First-principles data

Compound & Symmetry & Functional & Result \\
\hline
Ni2PdCoN & P4/mmm, #123 & PBEsol & incompressibility 239 GPa \\
ZrTiGe2O8 & I-4 & SevenNet-l3i5+D3(BJ) (machine-learned potential) & ΔE_mix vs. I41/a ZrGeO4 and I41/a TiGeO4 13.60 meV atom⁻¹ \\